formula  system  functional  remark  result
Cl-terminated Si(100)-(2×1) (one Cl per dimer atom)  surface Cl atom (bonded to Ga of the adsorbate; 3.0 Å above the adsorbate-free surface's top heavy atom) beside reacted GaEt3 (split into C4H10ClGa (with Cl from the slab, with no bond to the surface) and C2H5 (on Si)), coverage = 0.85/nm2  r²SCAN+rVV10  other products may be lower  r(Cl_surf–Ga_ads) 2.18 Å
bare a-InGaZnO4 surface  Cl atom (bonded to Ga) of intact adsorbed GaCl3, coverage = 0.86/nm2  r²SCAN+rVV10  one small patch, and a learned potential made the glass; partly dissociated, with a bond stretched by over 18%  bond length d(Cl-Ga) 2.15 Å; Δz above the uppermost heavy atom of the adsorbate-free surface 1.2 Å
β-Si3N4(0001) with 6.0 NH2 and 6.0 NH per nm²  Cl atom (bonded to Ga; accepting an H bond from N; one of 3 alike) of intact adsorbed GaCl3, coverage 0.67 per nm²  r²SCAN+rVV10  -  bond length d(Cl-Ga) 2.17 Å; H···acceptor distance of the hydrogen bond accepted from N 2.60 Å; Δz above the uppermost heavy atom of the adsorbate-free surface 2.5 Å
hydroxylated α-Al2O3 (0001) facet with bridge-bonded OH at a surface concentration of 15.3/nm²  Cl atom (bonded to Ga; accepting 2 H bonds from O; one of 3 alike) of intact adsorbed GaCl3, coverage = 0.73/nm2  r²SCAN+rVV10  -  bond length d(Cl-Ga) 2.17 Å; closest H···acceptor contact distance in hydrogen bonds received from O–H groups 2.38 Å; Δz above the uppermost heavy atom of the adsorbate-free surface 2.8 Å